Calculated properties

compound  space group  theory  ΔHf [eV per atom]
tetragonal MgPd₂Ag  #123  r²SCAN  -0.43
cubic LiTiCuZn  #216  r²SCAN  -0.05
rhombohedral KScTe₂  #160  r2SCAN+rVV10  -1.47
monoclinic Ag₂MgHfS₄  #10  r2SCAN+rVV10  -1.09
tetragonal CeOsPN  #129  r²SCAN  -0.88
monoclinic Sr₂ZrTeO₆  #12  r²SCAN  -2.69
orthorhombic SrMg₅Sn₃  #38  r²SCAN  -0.34
LiYSe2  R-3m  r2SCAN+rVV10  -1.96
tetragonal PtCu₃Ga₈  #123  LDA  -0.20
hexagonal Sc₂PbC  #194  r2SCAN+rVV10  -0.77
cubic Hf₃InB  #221  PBEsol  -0.39
orthorhombic Na₃HS  #63  rev-vdW-DF2  -0.71